Computed values

α-gallium(III) nitride, point defect Co<sub>i</sub>, charge-state-specific ground-state geometry by r²SCAN (remark: not checked against measurements) -> relaxation volume at charge +1, Fermi level at the top of the valence band 10.1 Å^3, relaxation volume (charge state +1, electron reservoir at the CBM) 15.9 Å^3, change in formation energy per unit tensile biaxial strain in the (001) plane for charge state +1 with the Fermi level at the valence band maximum -260 meV/%, first derivative of the defect formation energy with respect to tensile strain, [100] uniaxial stress, q = +1, Fermi level pinned at the top of the valence band -88 meV/%